Simulation summary

the gas-phase insertion SiBr4 + SiH2 → SiH2BrSiBr3
functional: ωB97M-V//ωB97X-D3(BJ)
κ$_{Eckart}$ (highest TS, 100 °C): 1
κ$_{Eckart}$ (highest TS, 200 °C): 1
κ$_{Eckart}$ (highest TS, 300 °C): 1
κ$_{Eckart}$ (highest TS, 400 °C): 1

gas-phase formation of Pt(SiH$_{3}$)(CH$_{3}$)(CO)$_{2}$ and CH$_{4}$ from Pt(CH$_{3}$)$_{2}$(CO)$_{2}$ and SiH$_{4}$ by silylation
functional: ωB97M-V//ωB97X-D3(BJ)
κ$_{Eckart}$ (highest TS, 100 °C): 2.1
κ$_{Eckart}$ (highest TS, 200 °C): 1.5
κ$_{Eckart}$ (highest TS, 300 °C): 1.3
κ$_{Eckart}$ (highest TS, 400 °C): 1.2

gas-phase reaction Ga(C$_{2}$H$_{5}$)$_{3}$ + HCOOH → Ga(C$_{2}$H$_{5}$)$_{2}$(HCOO) + C$_{2}$H$_{6}$
functional: ωB97M-V//ωB97X-D3(BJ)
κ$_{Eckart}$ (highest TS, 100 °C): 1
κ$_{Eckart}$ (highest TS, 200 °C): 1
κ$_{Eckart}$ (highest TS, 300 °C): 1
κ$_{Eckart}$ (highest TS, 400 °C): 1

the gas-phase insertion RhCl(CO)2 + SiF2 → Rh(SiClF2)(CO)2
functional: ωB97M-V//ωB97X-D3(BJ)
κ$_{Eckart}$ (highest TS, 100 °C): 1
κ$_{Eckart}$ (highest TS, 200 °C): 1
κ$_{Eckart}$ (highest TS, 300 °C): 1
κ$_{Eckart}$ (highest TS, 400 °C): 1

the gas-phase protolysis MoO2Cl2 + H2O2 → MoO2(OOH)Cl + HCl
functional: ωB97M-V//ωB97X-D3(BJ)
κ$_{Eckart}$ (highest TS, 100 °C): 1.4
κ$_{Eckart}$ (highest TS, 200 °C): 1.2
κ$_{Eckart}$ (highest TS, 300 °C): 1.2
κ$_{Eckart}$ (highest TS, 400 °C): 1.1

gas-phase ligand exchange Pt(acac)2 + AlCl3 → Pt(acac)Cl + Al(acac)Cl2, acac: acetylacetonate
functional: ωB97M-V//ωB97X-D3(BJ)
κ$_{Eckart}$ (highest TS, 100 °C): 1
κ$_{Eckart}$ (highest TS, 200 °C): 1
κ$_{Eckart}$ (highest TS, 300 °C): 1
κ$_{Eckart}$ (highest TS, 400 °C): 1

the gas-phase reaction Hf(CH3)2Cp2 + SiH3NHSiH3 → Hf(N(SiH3)2)(CH3)2Cp + CpH, second reactant: a molecular model of an imide bridge; surface modeled: silicon nitride
functional: ωB97M-V//ωB97X-D3(BJ)
κ$_{Eckart}$ (highest TS, 100 °C): 3.3
κ$_{Eckart}$ (highest TS, 200 °C): 2
κ$_{Eckart}$ (highest TS, 300 °C): 1.6
κ$_{Eckart}$ (highest TS, 400 °C): 1.4

the gas-phase reaction CH3CH2OH + cyclo[OSiH2OSiH2OSiH2] → CH3CH2OSiH2OSiH2OSiH2OH, second reactant: a molecular model of a siloxane ring of three Si; surface modeled: silica
functional: ωB97M-V//ωB97X-D3(BJ)
κ$_{Eckart}$ (highest TS, 100 °C): 1.6
κ$_{Eckart}$ (highest TS, 200 °C): 1.3
κ$_{Eckart}$ (highest TS, 300 °C): 1.2
κ$_{Eckart}$ (highest TS, 400 °C): 1.1

vapor-phase oxidative addition (OA) step RhCl(PF3) + NH3 → RhH(NH2)Cl(PF3)
functional: ωB97M-V//ωB97X-D3(BJ)
Eckart κ(T) at T = 100 °C for the highest TS of the reaction on the singlet surface: 1.9
Eckart κ(T) at T = 200 °C for the highest TS of the reaction on the singlet surface: 1.5
Eckart κ(T) at T = 300 °C for the highest TS of the reaction on the singlet surface: 1.3
Eckart κ(T) at T = 400 °C for the highest TS of the reaction on the singlet surface: 1.2

gas-phase abstraction Si(CH3)3(N(CH3)2) + OH → Si(CH2)(CH3)2(N(CH3)2) + H2O
functional: ωB97M-V//ωB97X-D3(BJ)
κ$_{Eckart}$ (highest TS, 100 °C): 1
κ$_{Eckart}$ (highest TS, 200 °C): 1
κ$_{Eckart}$ (highest TS, 300 °C): 1
κ$_{Eckart}$ (highest TS, 400 °C): 1

gas-phase silylation Ti(N(CH3)2)2Cl2 + SiH4 → Ti(N(CH3)2)2(SiH3)Cl + HCl
functional: ωB97M-V//ωB97X-D3(BJ)
κ$_{Eckart}$ (highest TS, 100 °C): 1
κ$_{Eckart}$ (highest TS, 200 °C): 1
κ$_{Eckart}$ (highest TS, 300 °C): 1
κ$_{Eckart}$ (highest TS, 400 °C): 1

gas-phase reaction Hf(CH3O)(MeCp)2(CH3) + SiH3OH → Hf(OSiH3)(CH3O)(MeCp)(CH3) + MeCpH, second reactant: a molecular model of a lone silanol, in its smallest model; surface modeled: silica; MeCpH: 1-methylcyclopentadiene
functional: ωB97M-V//ωB97X-D3(BJ)
κ$_{Eckart}$ (highest TS, 100 °C): 2.8
κ$_{Eckart}$ (highest TS, 200 °C): 1.8
κ$_{Eckart}$ (highest TS, 300 °C): 1.5
κ$_{Eckart}$ (highest TS, 400 °C): 1.3

gas-phase protolysis Pt(MeCp)(CH3)3 + N2H4 → Pt(NH2NH)(CH3)3 + MeCpH, MeCpH: 1-methylcyclopentadiene
functional: ωB97M-V//ωB97X-D3(BJ)
κ$_{Eckart}$ (highest TS, 100 °C): 1
κ$_{Eckart}$ (highest TS, 200 °C): 1
κ$_{Eckart}$ (highest TS, 300 °C): 1
κ$_{Eckart}$ (highest TS, 400 °C): 1

ligand-exchange pathway from HfI$_{4}$ + Al(CH$_{3}$)$_{3}$ to Hf(CH$_{3}$)I$_{3}$ + Al(CH$_{3}$)$_{2}$I in the gas phase
functional: ωB97M-V//ωB97X-D3(BJ)
κ$_{Eckart}$ (highest TS, 100 °C): 1
κ$_{Eckart}$ (highest TS, 200 °C): 1
κ$_{Eckart}$ (highest TS, 300 °C): 1
κ$_{Eckart}$ (highest TS, 400 °C): 1

the gas-phase reaction MoCl5 + cyclo[CH2SiH2CH2SiH2] → Mo(CH2SiH2CH2SiH2Cl)Cl4, second reactant: a molecular model of a carbosilane ring of two Si; surface modeled: a low-k organosilicate
functional: ωB97M-V//ωB97X-D3(BJ) (ωB97X-V for some structures)
κ$_{Eckart}$ (highest TS, 100 °C): 1
κ$_{Eckart}$ (highest TS, 200 °C): 1
κ$_{Eckart}$ (highest TS, 300 °C): 1
κ$_{Eckart}$ (highest TS, 400 °C): 1

gas-phase protolysis MoOF4 + HN(CH3)2 → MoO(N(CH3)2)F3 + HF
functional: ωB97M-V//ωB97X-D3(BJ)
κ$_{Eckart}$ (highest TS, 100 °C): 1
κ$_{Eckart}$ (highest TS, 200 °C): 1
κ$_{Eckart}$ (highest TS, 300 °C): 1
κ$_{Eckart}$ (highest TS, 400 °C): 1

ligand-exchange pathway from ZrCl$_{4}$ + SiH$_{2}$Cl$_{2}$ to ZrHCl$_{3}$ + SiHCl$_{3}$ in the gas phase
functional: ωB97M-V//ωB97X-D3(BJ)
κ$_{Eckart}$ (highest TS, 100 °C): 1
κ$_{Eckart}$ (highest TS, 200 °C): 1
κ$_{Eckart}$ (highest TS, 300 °C): 1
κ$_{Eckart}$ (highest TS, 400 °C): 1

the gas-phase protolysis AlF3 + HCOOH → Al(HCOO)F2 + HF
functional: ωB97M-V//ωB97X-D3(BJ)
κ$_{Eckart}$ (highest TS, 100 °C): 1
κ$_{Eckart}$ (highest TS, 200 °C): 1
κ$_{Eckart}$ (highest TS, 300 °C): 1
κ$_{Eckart}$ (highest TS, 400 °C): 1

the gas-phase protolysis Ru(EtCp)(dmpd) + HI → Ru(EtCp)I + Hdmpd, Hdmpd: 2,4-dimethyl-1,3-pentadiene, dmpd: 2,4-dimethylpentadienyl
functional: ωB97M-V//ωB97X-D3(BJ)
κ$_{Eckart}$ (highest TS, 100 °C): 1
κ$_{Eckart}$ (highest TS, 200 °C): 1
κ$_{Eckart}$ (highest TS, 300 °C): 1
κ$_{Eckart}$ (highest TS, 400 °C): 1

oxidative addition reaction Co(CO)$_{2}$(NO) + SiH$_{2}$Cl$_{2}$ → CoH(SiHCl$_{2}$)(CO)$_{2}$(NO) in the gas phase
functional: ωB97M-V//ωB97X-D3(BJ)
remark: spin-contaminated
κ$_{Eckart}$ (highest TS, 100 °C): 1
κ$_{Eckart}$ (highest TS, 200 °C): 1
κ$_{Eckart}$ (highest TS, 300 °C): 1
κ$_{Eckart}$ (highest TS, 400 °C): 1

gas-phase ligand exchange TiCpCl3 + AlH3 → TiHCpCl2 + AlH2Cl
functional: ωB97M-V//ωB97X-D3(BJ)
κ$_{Eckart}$ (highest TS, 100 °C): 1
κ$_{Eckart}$ (highest TS, 200 °C): 1
κ$_{Eckart}$ (highest TS, 300 °C): 1
κ$_{Eckart}$ (highest TS, 400 °C): 1

gas-phase reaction Rh(CH$_{2}$CHCH$_{2}$)(CO)$_{2}$ + HI → RhI(CO)$_{2}$ + CH$_{3}$CHCH$_{2}$
functional: ωB97M-V//ωB97X-D3(BJ)
κ$_{Eckart}$ (highest TS, 100 °C): 1
κ$_{Eckart}$ (highest TS, 200 °C): 1
κ$_{Eckart}$ (highest TS, 300 °C): 1
κ$_{Eckart}$ (highest TS, 400 °C): 1

the gas-phase protolysis Co(tmeda)Cl2 + HI → Co(tmeda)ClI + HCl, tmeda: tetramethylethylenediamine
functional: ωB97M-V//ωB97X-D3(BJ)
κ$_{Eckart}$ (highest TS, 100 °C): 1.1
κ$_{Eckart}$ (highest TS, 200 °C): 1.1
κ$_{Eckart}$ (highest TS, 300 °C): 1
κ$_{Eckart}$ (highest TS, 400 °C): 1

vapor-phase oxidative addition (OA) step RhCl(PF3)2 + NH3 → RhH(NH2)Cl(PF3)2
functional: ωB97M-V//ωB97X-D3(BJ)
κ$_{Eckart}$ (highest TS, 100 °C): 1.7
κ$_{Eckart}$ (highest TS, 200 °C): 1.4
κ$_{Eckart}$ (highest TS, 300 °C): 1.2
κ$_{Eckart}$ (highest TS, 400 °C): 1.2